HSEsol run on rhodium silicide Rh₃Si (space group No. 140), (101)-oriented surface, 10.8 Å film (remark: doubtful: it includes the strain energy of another functional's geometry) finished: specific surface energy = 2.37 J m⁻²